{"formula": "Sb substituting for Si at the coincidence interface of tetragonal WSi2(110) with Ta-terminated WC-type TaN(0001)", "case": "one solute per 0.71 nm² of interface, lattice-matched at 4:9 surface cells with a 0.2° twist, mismatch strain of 3.1% and 2.3% taken up by TaN", "xc": "RPBE", "remark": "the same calculation in r2SCAN missed its lab check; an idealized interface, with no sites tried inside the TaN; the conductor would break within itself first", "effect of solute on work of separation, per solute atom, Rice-Wang (positive = cohesion-enhancing, negative = embrittling), WSi2-side fracture surface carrying the solute [eV]": -2.43}
{"formula": "gas-phase dissociation ZnCl(NEt2) → ZnCl + NEt2", "xc": "B2GP-PLYP-D3(BJ)//ωB97X-D3(BJ)", "remark": "not checked against measurements", "bond dissociation energy (BDE) at 0 K [eV]": 3.00}
{"formula": "an O vacancy holding two H in amorphous Ga2O3", "case": "mean over sites, Fermi level at the conduction band minimum, against ½O2 and ½H2", "xc": "HSE06", "remark": "a learned potential made the glass; not checked against measurements", "formation energy of the defect in the +2 charge state [eV]": 4.87, "formation energy of the defect in the 0 charge state [eV]": 4.46}
{"formula": "wurtzite ZnO with Cd on 16.7% of the cation sites", "case": "stress-free, one quasi-random Zn40Cd8O48 cell", "xc": "HSE06", "remark": "not checked against measurements", "ε11^S (static, ⊥ c)": 8.48, "κ33 (static, fixed strain)": 9.49}
{"formula": "4H-SiC", "sg": "P63mc", "case": "interstitial C next to interstitial C, 4H polytype, charge +2, Cs symmetry, local vibrational mode: the 3rd highest of 4", "xc": "r2SCAN", "vibrational frequency in the harmonic approximation [cm⁻¹]": 1115, "ω_harm (both defect ¹²C → ¹³C) [cm⁻¹]": 1101}
{"formula": "orthorhombic disilicon dinitride oxide", "sg": "Cmc21", "case": "(H_i–Al_Si) defect complex, charge +1, spin 1/2, about C1 symmetry, nucleus: Al with 1 O at 1.68 Å and 3 N at 1.78 to 1.93 Å, part of the defect, 1.88 Å from the atom with the most spin", "xc": "DD-PBE0 on HSE06 geometries", "local spin population from Voronoi analysis [electrons]": -0.002}
{"formula": "amorphous In-Ga oxide (In:Ga = 1:2)", "case": "O atom (bonded to 2 In and 1 Ga; 3.87 Å from the defect) at an O vacancy (charge 0; the missing O was bonded to 1 In and 2 Ga; nearest metals Ga at 1.6 Å, Ga at 1.8 Å, In at 2.2 Å, Ga at 3.2 Å and Ga at 3.5 Å)", "xc": "HSE06 on r²SCAN geometries", "remark": "such values missed their lab check; a learned potential made the glass", "¹⁷O quadrupole coupling C_Q (eQV_zz/h) [MHz]": 6.07}
{"formula": "gas-phase reaction Ba(OMe)2 → BaH(OMe) + HCHO", "xc": "CCSD(T)//PBE0-D3(BJ)", "remark": "not checked against measurements", "ΔH(298 K) of reaction [kJ/mol]": 248.3}
{"formula": "aqueous equilibrium [Zr(H2O)8]⁴⁺ ⇌ [Zr(OH)(H2O)6]³⁺ + H2O + H⁺", "xc": "PBE0-D3(BJ)/SMD//B3LYP-D4 with no outer waters and a literature proton hydration energy", "remark": "the same calculation in ωB97M-V/SMD missed its lab check; the method's mean absolute error on like measurements is 4.1 log units", "ionisation constant pKa at 25 °C": -6.0}
{"formula": "formation of neutral [MgF(OH)(H2O)4] and H⁺ from the [MgF(H2O)5]⁺ cation in water", "xc": "r²SCAN-D4/SMD//B3LYP-D4 with no outer waters and a literature proton hydration energy", "remark": "the same calculation in ωB97M-V/SMD missed its lab check; the method's mean absolute error on like measurements is 4.0 log units", "ionisation constant pKa at 25 °C": 15.0}
{"formula": "amorphous InGaZnO4 (a-InGaZnO4)", "case": "In atom (bonded to 4 O; to 5 O without the defect; 2.59 Å from the defect) at an O vacancy (charge 0; the missing O was bonded to 2 In and 2 Ga; nearest metals In at 1.6 Å, Ga at 2.0 Å, Ga at 2.4 Å, In at 2.6 Å and Zn at 2.9 Å)", "xc": "r2SCAN", "remark": "such values missed their lab check, which had only other elements; a learned potential made the glass", "C_Q (e²qQ/h) of ¹¹⁵In [MHz]": 134, "EFG tensor asymmetry": 0.84}
{"formula": "clean Ru(0001)", "case": "RuO4 adsorbed on a full inhibitor layer of ethanethiol (bound by EtSH → C2H5S* + ½ H2; 6.3 per nm²), less one molecule per cell,, slab cell with a surface area of 1.57 nm²", "xc": "rev-vdW-DF2//r²SCAN+rVV10", "remark": "not checked against measurements; its electronic state is in doubt; the inhibitors move aside, over an unknown barrier", "E_ads of the molecule (negative = bound) [eV]": -2.76}